* ordered Ba0.5Sr0.5Bi2O6 (P2/m): DFT-PBE volume per atom 17.5 Å^3/atom
* Al4AsPTe3 (P-6m2): MACE-MPA-0 (machine-learned potential) ΔE_f 0.05 eV per atom
* Sr2TiSnO6 (I4/m), same cell size and shape as Sr2ZrSnO6: DFT-r2SCAN (remark: doubtful) m_h* (harmonic average over directions) 1.772 mₑ
* ordered TaAs0.5P0.5 (Imm2), (001) biaxial strain, ε = -0.75%: DFT-PBE theoretical energy band gap 0.00 eV
* Cs2Fe3ZrF12 (R-3m): PET-OMat-S (machine-learned potential) volume per atom 18.5 Å^3/atom
* ordered W0.5Mo0.5Se2 (P-6m2), (0001) biaxial strain, ε = +1.2%: PET-OMAD-S+D3(BJ) (machine-learned potential) volume per atom 19.1 Å^3/atom
* cinnabar-type mercury telluride: DFT-PBEsol theoretical min. direct gap 0.520 eV; vs expt.: HgTe (F-43m): band gap = 0.0 eV (300 K)
* Au2Cl3 (R-3c): SevenNet-l3i5 (machine-learned potential) (remark: without LO-TO splitting) ω_max(Γ) 204 cm-1
* YNi2P2C (I4/mmm): SCAN theoretical energy band gap 0.00 eV
* MnNiAs2 (P-3m1), (0001) biaxial strain, ε = -1.2%: MACE-MPA-0 (machine-learned potential) (remark: not the ground state; doubtful: it relaxed to a cell whose proportions differ from the given one's by over 8%) strain energy E_s 2.912 meV atom⁻¹, average in-plane stress (tensile positive) -2.397 GPa
* alpha-gallium oxide (R-3c), under biaxial strain of -1.5% in the (11-20) plane, other dimensions fixed: PET-OMat-S (machine-learned potential) strain energy E_s 6.456 meV atom⁻¹, average in-plane stress (tensile positive) -7.096 GPa
* ordered In0.8Ga0.2P (Cm), (010) biaxial strain, ε = +3%: DFT (LDA) cell parameter a 13.87 Å, unit cell dimension b 3.983 Å, unit-cell parameter c 10.25 Å, crystallographic density D_x 4.602 g/cm3, average nearest-neighbor distance 2.482 Å, d_min(In–first shell) 2.533 Å
* GeSi5C6 (P3m1), same cell size and shape as SnSi5C6: GFN1-xTB (tight binding) m_h* (harmonic average over directions) 0.899 mₑ
* ordered Mg0.5Cd0.5Cl2, 2D sheet, same cell size and shape as MgZnCl4: PW91 theoretical energy band gap 4.21 eV
* Ba3ZrTi2O9 (P4/mmm), (001) biaxial strain, ε = -0.5%: PET-MAD-S 1.6 (machine-learned potential) volume per atom 13.4 Å^3/atom
* PtCrO2 (C2/m): DFT-PBEsol ΔE_f -1.38 eV per atom